DFT results

## orthorhombic Ru<sub>3</sub>CoRh<sub>2</sub>Al<sub>6</sub> (space group No. 65), neutral missing Ru atom (v<sub>Ru</sub>) (site 1 of 2), pure-element reservoirs, 36-atom supercell
r²SCAN+rVV10 results
remark: doubtful: it includes the strain energy of another functional's geometry
formation enthalpy: 1.99 eV

## monoclinic Pt<sub>4</sub>Ni<sub>3</sub>Al<sub>2</sub> (space group No. 12), neutral Al antisite on the Ni site (Al<sub>Ni</sub>) (next to 3 Al, 3 Ni and 6 Pt), pure-element reservoirs, 36-atom supercell
PBEsol results
formation enthalpy: -1.50 eV

## monoclinic V<sub>16</sub>SiC<sub>4</sub> (space group No. 12), neutral missing vanadium atom (Va<sub>V</sub>) (site 3 of 6), pure-element reservoirs, 42-atom supercell
BLYP results
remark: doubtful: it includes the strain energy of another functional's geometry
formation enthalpy: 1.00 eV

## tetragonal SrPt<sub>2</sub>ZnIn (space group No. 119), neutral In antisite on the Sr site (In<sub>Sr</sub>), pure-element reservoirs, 25-atom supercell
HSE06 results
remark: doubtful: it includes the strain energy of another functional's geometry
formation enthalpy: 1.78 eV

## Cd4ZnTe5 (space group I-4m2), neutral Cd vacancy (site 2 of 2), 30-atom cell, from the pure elements
r2SCAN results
formation enthalpy: 2.98 eV

## TaWIr6 (space group P4/mmm), neutral Ir vacancy (site 2 of 2), 32-atom cell, from the pure elements
SOGGA results
remark: doubtful: it includes the strain energy of another functional's geometry
formation enthalpy: 3.38 eV

## trigonal Sn<sub>4</sub>S<sub>5</sub>Te<sub>3</sub> (space group No. 156), neutral S self-interstitial (S<sub>i</sub>), pure-element reservoirs, 36-atom supercell
mBEEF results
remark: doubtful: it includes the strain energy of another functional's geometry
formation enthalpy: 0.60 eV

## tetragonal TiTaCu<sub>2</sub>Ge<sub>4</sub> (space group No. 99), neutral missing Ta atom (v<sub>Ta</sub>), pure-element reservoirs, 32-atom supercell
HSE06 results
remark: doubtful: it includes the strain energy of another functional's geometry
formation enthalpy: 2.66 eV

## hexagonal VPdS<sub>2</sub> (space group No. 187), neutral missing vanadium atom (Va<sub>V</sub>), pure-element reservoirs, 36-atom supercell
PET-OMAD-S (machine-learned potential) results
formation enthalpy: 4.84 eV

## tetragonal TaMnGa<sub>2</sub> (space group No. 123), neutral Ga antisite on the Mn site (Ga<sub>Mn</sub>), pure-element reservoirs, 32-atom supercell
PET-OMat-S (machine-learned potential) results
formation enthalpy: -0.06 eV

## BaPd2PSb (space group I4/mmm), neutral Pd vacancy (next to 4 Sb), 30-atom cell, from the pure elements
PET-OMat-S (machine-learned potential) results
formation enthalpy: 1.13 eV

## tetragonal Rb<sub>2</sub>TeI<sub>6</sub>, neutral missing I atom (v<sub>I</sub>) (5-fold site), pure-element reservoirs, 36-atom supercell
r²SCAN+D4 results
remark: doubtful: it includes the strain energy of another functional's geometry
formation enthalpy: 1.48 eV

## rhombohedral Mg<sub>2</sub>Cd<sub>2</sub>SeTe<sub>3</sub> (space group No. 160), neutral Se self-interstitial (Se<sub>i</sub>), pure-element reservoirs, 32-atom supercell
vdW-DF2 results
remark: doubtful: it includes the strain energy of another functional's geometry
formation enthalpy: 2.10 eV

## tetragonal Na<sub>2</sub>AgPO<sub>4</sub> (space group No. 121), neutral Na antisite on the Ag site (Na<sub>Ag</sub>), pure-element reservoirs, 32-atom supercell
MS2 results
remark: doubtful: it includes the strain energy of another functional's geometry
formation enthalpy: -3.14 eV

## ScIn2Al2N5 (space group Cm), neutral Sc-on-Al antisite (site 2 of 2), 30-atom cell, from the pure elements
PET-OMat-S (machine-learned potential) results
formation enthalpy: -1.71 eV

## orthorhombic Si<sub>2</sub>CGe (space group No. 25), neutral missing Ge atom (v<sub>Ge</sub>) (site 2 of 3), pure-element reservoirs, 48-atom supercell
PBEsol results
formation enthalpy: -1.24 eV